When a sheet of Hf2ZrSnSe8 is calculated with r2SCAN meta-GGA (remark: doubtful: it includes the strain energy of another functional's geometry), the formation energy is -1.22 eV per atom.